PBEsol+U gives spinel Mn ferrite (remark: on the crystal relaxed again in that, with a U of 3.5 eV on Fe and 3.9 eV on Mn) an electronic dielectric constant of 6.67.
MS2 predicts that Cs₂KMnF₆ in Fm3̄m, cubic has a shear modulus (isotropic average) of 18.0 GPa, an isotropic modulus of elasticity E of 46.3 GPa and a Poisson coefficient ν in the isotropic approximation of 0.290.
MS2 predicts that Rb₂In₂(Te₄O₁₀)(TeO₃)₂ in P1̄, triclinic has a calculated smallest direct band-gap energy E_g,dir of 3.37 eV.
HSE06+D3 gives B1 sodium fluoride an a-axis lattice constant of 4.547 Å. In the lab, it shows a = 4.62 Å (298 K, x-ray diffraction).